[MACE-MPA-0 (machine-learned potential)] MgSc3O [Cmmm]: formation energy = -1.26 eV/atom
[mBEEF] AuSi4Sb2 [#12], (001) in-plane biaxial strain of +1%: density of states within about 0.2 eV of the Fermi level = 0.324 states/eV per atom
[mBEEF] MoIrCu4 [#216]: formation energy = 0.14 eV/atom
[PET-MAD-S 1.6 (machine-learned potential)] NbW2Re4 [#107]: volume = 15.5 Å³/atom